Simulation summary

1. rhombohedral CdLuAsS [R3m]: r²SCAN-L effective mass of electrons 0.22 mₑ
2. tetragonal AuSn₂ [I4/mcm]: DFT (PBEsol) calculated density 10.36 g/cm3, average nearest-neighbor distance 2.952 Å, unit-cell parameter a 6.960 Å, unit-cell parameter c 5.748 Å, average of the 10 shortest interatomic distances from the Au site 2.968 Å; vs measured: AuSn2 (ε, orthorhombic, Pbca): density = 10.07 g/cm³